Computed values

chromium zinc tin carbide (Cr<sub>4</sub>ZnSnC<sub>2</sub>) (No. 187) | LDA | calculated E<sub>g</sub>: 0.00 eV
H<sub>2</sub>PbFe<sub>2</sub>As<sub>2</sub>O<sub>10</sub> (No. 12), -3% (100) biaxial strain, out-of-plane dimension fixed | PET-OMat-S (machine-learned potential) | energy relative to the unstrained structure: 15.17 meV per atom | direction-averaged in-plane stress σ<sub>ip</sub> (positive for tension): -7.318 GPa
silver aluminum sulfide (AgAl<sub>5</sub>S<sub>8</sub>) (No. 216) | PBE | calculated minimum direct band gap: 1.308 eV
CdHg3S2Te2 (Cmm2) | Stillinger-Weber (force field) | G<sub>Hill</sub>: 18.53 GPa | Young's modulus E in the Hill approximation: 49.51 GPa | Poisson's ratio from the Hill-averaged bulk and shear moduli: 0.336 | longitudinal sound velocity v<sub>l</sub> (polycrystalline): 3.190 km s⁻¹ | transverse acoustic velocity v<sub>T</sub> in polycrystalline form: 1.585 km s⁻¹ | elastic-constant Debye temperature T<sub>D</sub>: 172.2 K
ScSi<sub>2</sub>TaO<sub>8</sub> (No. 119), -1% axial strain in the [001] direction | MACE-MPA-0+D3(BJ) (machine-learned potential) | energy relative to the unstrained structure: 1.296 meV per atom | longitudinal stress in uniaxial tension (+) or compression (−): -3.953 GPa
Sn3N4 (I-43d) | PBEsol (remark: without LO-TO splitting) | top zone-centre optical mode: 698 cm^-1
lithium fluoride (LiF) (No. 225), at 10 GPa | GLLB-SC | calculated minimum direct band gap: 16.22 eV [experiment: LiF (rock salt, Fm-3m) at ambient pressure: band gap = 13.7 eV (mostly low-temperature values)]
intermetallic Zr<sub>5</sub>CuPb<sub>3</sub> (No. 193), at 2 GPa | LDA | DOS within ~0.4 eV of E<sub>F</sub>: 0.775 states/eV per atom